Simulation summary

r²SCAN predicts that PtCo₃GeSi₃ (Pm, No. 6) (remark: doubtful: it includes the strain energy of another functional's geometry) has a ΔE_f of -0.42 eV/atom.